First-principles data

| compound | space group | case | method | result | observed |
|---|---|---|---|---|---|
| rutile ZnF2 | P42/mnm | - | DFT-PBE | lattice parameter a 4.803 Å; cell length c 3.185 Å; calculated density 4.673 g/cc; avg. NN distance r_NN 2.067 Å; minimum first-shell coordination distance d_min of F 2.067 Å; longest center-to-vertex distance in the F coordination polyhedron 2.074 Å | a = 4.7, c = 3.13 Å (rutile), density 5 g/cm³ (298 K) |
| SiTeBr2 | C2/m, No. 12 | - | rVV10 | lattice parameter a 15.11 Å; b-axis lattice constant 3.424 Å; cell length c 9.812 Å; calculated density 4.551 g/cc; avg. NN distance r_NN 2.532 Å; conventional-cell β 114.9 degrees | - |
| SrCrIn4 | Cmcm, No. 63 | - | DFT-PBE | lattice parameter a 4.735 Å; b-axis lattice constant 17.78 Å; cell length c 7.526 Å | - |
| ordered W0.5Mo0.5SSe | P-6m2, No. 187 | (0001)-plane biaxial strain: +1.5% | PBE+D3(BJ) | lattice parameter a 3.262 Å; cell length c 12.35 Å; calculated density 7.323 g/cc; avg. NN distance r_NN 2.479 Å; minimum first-shell coordination distance d_min of W 2.533 Å; longest center-to-vertex distance in the W coordination polyhedron 2.533 Å | - |